Compound & System & Theory & Remark & Substrate work function before coating [eV] \\
\hline
bare Cu(111) substrate & ordered monolayer of the thiol C8H18S (R-SH → RS* + ½ H2, R = octyl), areal density 5.21 nm⁻², 2-molecule supercell & r2SCAN+rVV10 on rev-vdW-DF2 geometries & not checked against measurements & 4.95 \\